DFT results

We ran r2SCAN on AuRb2As (Cmcm, No. 63) (remark: without LO-TO splitting) and found that its highest optical phonon frequency at Γ is 204 cm^-1.
When MnNa2I5Br (I4mm, No. 107) is calculated with r2SCAN (remark: without LO-TO splitting), the highest optical phonon frequency at Γ is 250 cm^-1.
We ran LDA on Al4CuTi (I4/mmm, No. 139) (remark: without LO-TO splitting) and found that its highest optical phonon frequency at Γ is 419 cm^-1.
We ran PBEsol on ZnNaKS2 (C2/c, No. 15) (remark: without LO-TO splitting) and found that its highest optical phonon frequency at Γ is 331 cm^-1.
We ran PBEsol on RuY (P63/mmc, No. 194) (remark: without LO-TO splitting) and found that its highest optical phonon frequency at Γ is 318 cm^-1.
We ran MACE-MPA-0 (machine-learned potential) on BaNi3Ga2 (P6/mmm) (remark: without LO-TO splitting) and found that its highest optical phonon frequency at Γ is 179 cm^-1.
When Mo2Ta3 (R-3m, No. 166) is calculated with EAM (force field) (remark: without LO-TO splitting), the highest optical phonon frequency at Γ is 219 cm^-1.
When Nb2Ni (P63/mmc) is calculated with HSE06 (remark: without LO-TO splitting), the highest optical phonon frequency at Γ is 223 cm^-1.
When Al2BaS4 (Ama2, No. 40) is calculated with PBEsol (remark: without LO-TO splitting), the highest optical phonon frequency at Γ is 480 cm^-1.
When RhZr2Mg (P4mm, No. 99) (pressure: 6 GPa) is calculated with HSE06 (remark: without LO-TO splitting), the highest optical phonon frequency at Γ is 312 cm^-1.
When Pb2CaMoO6 (C2/m) (on the lattice of Ba2CaMoO6) is calculated with r2SCAN (remark: without LO-TO splitting), the highest optical phonon frequency at Γ is 737 cm^-1.
When GaMn2Cr (Fm-3m, No. 225) (+1.2% (001) biaxial strain) is calculated with r2SCAN (remark: doubtful: the run may have ended in a false, metastable or unconverged electronic or spin state; without LO-TO splitting), the highest optical phonon frequency at Γ is 250 cm^-1.
We ran PBEsol on AlIn2P2Sb (P3m1, No. 156) (remark: without LO-TO splitting) and found that its highest optical phonon frequency at Γ is 340 cm^-1.
We ran r2SCAN on MgCd2Se2Te (Immm, No. 71) (lattice parameters set to Pb2MgSe2Te values) (remark: without LO-TO splitting) and found that its highest optical phonon frequency at Γ is 121 cm^-1.
We ran r2SCAN on RuTi3 (Immm, No. 71) (+2% (001) biaxial strain) (remark: without LO-TO splitting) and found that its highest optical phonon frequency at Γ is 274 cm^-1.
We ran PET-MAD-S 1.6 (machine-learned potential) on Rb3KTe2 (P-4m2) (remark: without LO-TO splitting) and found that its highest optical phonon frequency at Γ is 114 cm^-1.
We ran PET-OMAD-S+D3(BJ) (machine-learned potential) on ScBrI2 (C2/m, No. 12) (remark: without LO-TO splitting) and found that its highest optical phonon frequency at Γ is 264 cm^-1.
We ran PET-OMAD-S (machine-learned potential) on Ga5NAs4 (R3m, No. 160) (remark: without LO-TO splitting) and found that its highest optical phonon frequency at Γ is 569 cm^-1.
When AsP (P-3m1, No. 164) (pressure: 4 GPa) is calculated with HSE06+D3(BJ) (remark: without LO-TO splitting), the highest optical phonon frequency at Γ is 449 cm^-1.
We ran HSE06 on AlRb2H5 (P4/mmm, No. 123) (remark: without LO-TO splitting) and found that its highest optical phonon frequency at Γ is 1508 cm^-1.
When CuLiC2 (P4/mmm, No. 123) is calculated with vdW-DF3-opt2 (remark: without LO-TO splitting), the highest optical phonon frequency at Γ is 1992 cm^-1.
When TaHf3As (Pm-3m, No. 221) is calculated with PBEsol (remark: without LO-TO splitting), the highest optical phonon frequency at Γ is 387 cm^-1.
We ran r2SCAN on K2Ga2GeO6 (C2/m) (at 9 GPa) (remark: without LO-TO splitting) and found that its highest optical phonon frequency at Γ is 651 cm^-1.
We ran PBEsol on Sr2PtPd3 (R-3m) (remark: without LO-TO splitting) and found that its highest optical phonon frequency at Γ is 221 cm^-1.